amorphous Ga-Zn-O with Ga:Zn = 2:1, Ga atom (bonded to 5 O; 3.49 Å from the defect) at an O vacancy holding one H (charge -1; as H on metal; the missing O was bonded to 3 Ga; nearest metals Ga at 1.2 Å, Ga at 1.8 Å, Ga at 2.8 Å, Ga at 2.9 Å and Zn at 3.5 Å); LAK on r²SCAN geometries (remark: such values missed their lab check; a learned potential made the glass; metals trap two of the electrons); quadrupole coupling C_Q of ⁷¹Ga: 9.1 MHz
amorphous Ga$_2$O$_3$, Ga atom (bonded to 4 O; 3.36 Å from the defect) at an O vacancy holding one H (charge +1; as H on metal; the missing O was bonded to 3 Ga; nearest metals Ga at 1.9 Å, Ga at 1.9 Å, Ga at 2.2 Å, Ga at 3.2 Å and Ga at 3.4 Å); HSE06 on r²SCAN geometries (remark: such values missed their lab check; a learned potential made the glass); quadrupole coupling C_Q of ⁷¹Ga: 21.7 MHz
non-crystalline In–Ga–Zn oxide with [In]:[Ga]:[Zn] = 2:3:1, Ga atom (bonded to 4 O; 2.49 Å from the defect) at interstitial H (charge -1; as a hydroxyl; nearest metals Ga at 2.4 Å, Ga at 2.5 Å, In at 2.6 Å, Ga at 2.8 Å and In at 3.2 Å); HSE06 on r²SCAN geometries (remark: such values missed their lab check; a learned potential made the glass; the structure isn't a minimum in HSE06; metals trap two of the electrons, and in HSE06 such forms are almost never as stable as charge +1); quadrupole coupling C_Q of ⁷¹Ga: 24.6 MHz
amorphous In-Ga-O with In:Ga = 1:5, Ga atom (with a share of the trapped electrons; neighbours O at 1.89, 1.91 and 1.94 Å; nearest metal Ga at 2.47 Å; 2.8 Å from the defect) at interstitial H (charge -1; as a hydroxyl; nearest metals Ga at 2.6 Å, In at 2.7 Å, Ga at 2.8 Å, Ga at 3.1 Å and Ga at 3.2 Å); LAK on r²SCAN geometries (remark: such values missed their lab check; a learned potential made the glass; metals trap two of the electrons, and in HSE06 such forms are almost never as stable as charge +1; includes a lasting rearrangement of the glass); quadrupole coupling C_Q of ⁷¹Ga: 18.8 MHz; field-gradient asymmetry η: 0.86
amorphous In-Ga oxide (In:Ga = 1:2), Ga atom (bonded to 5 O; 3.43 Å from the defect) at an O vacancy holding two H (charge 0; as two H on metals; the missing O was bonded to 1 In and 2 Ga; nearest metals Ga at 2.0 Å, Ga at 2.2 Å, In at 2.3 Å, Ga at 2.8 Å and Ga at 3.5 Å); r2SCAN (remark: such values missed their lab check; a learned potential made the glass; the sign means little, as η is near 1); quadrupole coupling C_Q of ⁷¹Ga: -22.3 MHz; field-gradient asymmetry η: 0.92
amorphous Ga-Zn oxide (Ga:Zn = 5:1), Ga atom (bonded to 4 O and 1 H; to 4 O without the defect; 1.57 Å from the defect) at an O vacancy holding one H (charge +1; as H on metal; the missing O was bonded to 3 Ga; nearest metals Ga at 1.6 Å, Ga at 1.9 Å, Ga at 2.3 Å, Ga at 3.2 Å and Ga at 3.6 Å); LAK on r²SCAN geometries (remark: such values missed their lab check; a learned potential made the glass; includes a lasting rearrangement of the glass); quadrupole coupling C_Q of ⁷¹Ga: -26.1 MHz
amorphous In-Ga-Zn oxide (In:Ga:Zn = 1:4:1), Ga atom (bonded to 4 O; 3.86 Å from the defect) at an O vacancy holding one H (charge -1; as H on metal; the missing O was bonded to 2 Ga and 1 Zn; nearest metals Zn at 1.6 Å, Ga at 1.7 Å, Ga at 1.9 Å, Ga at 3.2 Å and Ga at 3.2 Å); HSE06 on r²SCAN geometries (remark: such values missed their lab check; a learned potential made the glass; metals trap two of the electrons, and in HSE06 such forms are almost never as stable as charge +1; the sign means little, as η is near 1); quadrupole coupling C_Q of ⁷¹Ga: -9.9 MHz
amorphous Ga-Zn-O with Ga:Zn = 1:1, Ga atom (bonded to 4 O; 3.02 Å from the defect) at interstitial H (charge +1; as a hydroxyl; nearest metals Ga at 2.4 Å, Zn at 2.4 Å, Ga at 3.0 Å, Zn at 3.1 Å and Zn at 3.5 Å); LAK on r²SCAN geometries (remark: such values missed their lab check; a learned potential made the glass; the sign means little, as η is near 1); quadrupole coupling C_Q of ⁷¹Ga: -11.9 MHz